Computed values

Crystal & Space group & System & Functional & Remark & Result \\
\hline
SiBrCl$_2$* → SiBrCl* + Cl* on the Si-terminated Mo$_3$Si(110) surface & - & - & RPBE//rev-vdW-DF2 & - & reaction barrier measured from the adsorbed reactant 0.44 eV \\
AlN & F$\bar{4}$3m & Tl substituting for Al at an intrinsic stacking fault (ISF) on (111), charge 0, relative to its site in the bulk & r²SCAN (VASP) & not checked against measurements & E$_{site}$ at d = 0.3 Å from the fault center (cation-face side, hexagonal layer) 0.268 eV; segregation energy E$_{seg}$ (negative if favourable) in locally hexagonal stacking, 2.2 Å from the fault centre on the anion-face side 0.098 eV; site energy at 2.8 Å from the fault center toward the cation face (cubic stacking) 0.170 eV; site energy E$_{site}$ in cubic (ABC) stacking at a distance of 4.7 Å from the central plane of the fault in the anion-face direction -0.003 eV; site energy E$_{site}$ in cubic (ABC) stacking at a distance of 12.3 Å from the central plane of the fault in the anion-face direction -0.001 eV \\
InGaZnO$_4$ in a low-density amorphous state at 5.24 g/cm³ & - & O atom (neighbours Ga at 1.87 Å (which has 3 O), In at 2.11 Å (4 O), In at 2.22 Å (4 O); 2.26 Å from the defect) at an O vacancy holding one H (charge +1; as H on metal; the missing O was bonded to 1 In, 1 Ga and 1 Zn; nearest metals Ga at 1.6 Å, Zn at 2.1 Å, In at 2.5 Å, Zn at 3.0 Å and In at 3.6 Å) & r2SCAN & not checked against measurements; a learned potential made the glass; without the cell's charged background, about 0.2 eV higher per unit of positive charge; with the core hole its sign may differ & initial-state O 1s core-level binding energy shift relative to the O average in the defect-free film 0.38 eV; O 1s binding energy shift in the initial-state approximation, relative to the same atom without the defect 0.46 eV \\
vacancy left by removing one Si atom from the Si-terminated (101) surface of MnP-type NiSi & - & top atoms shifted to the lowest form found in the cut's own cell & PBEsol & the same calculation in r2SCAN missed its lab check on pure metals' adatoms; a lower path may exist; this form of the face wouldn't be stable in equilibrium & E$_{m⊥}$, migration barrier perpendicular to the [010] direction 1.82 eV; ΔE$_f$ + ΔE$_m$ for diffusive transport perpendicular to [010], stoichiometric crystal at 300 °C 2.51 eV \\